1. TaWO5 (space group P-1): r2SCAN+U modulus of rigidity (G) 75 GPa, tensile modulus 189 GPa
2. rhombohedral NdCuO2 (space group #166): r2SCAN modulus of rigidity (G) 29 GPa, tensile modulus 80 GPa
3. Mo6Co7 μ phase: r2SCAN modulus of rigidity (G) 84 GPa, tensile modulus 226 GPa
4. crednerite CuMnO2: r2SCAN modulus of rigidity (G) 45 GPa, tensile modulus 121 GPa
5. hexagonal Zr3GaC2 (space group #194): r2SCAN modulus of rigidity (G) 113 GPa, tensile modulus 272 GPa
6. tetragonal Ca10As4O3 (space group #139): r2SCAN+rVV10 modulus of rigidity (G) 38 GPa, tensile modulus 95 GPa
7. MgBe2P2 (space group P-3m1): r2SCAN modulus of rigidity (G) 64 GPa, tensile modulus 157 GPa
8. rhombohedral Co2Sn3Te3 (space group #148): r2SCAN modulus of rigidity (G) 56 GPa, tensile modulus 136 GPa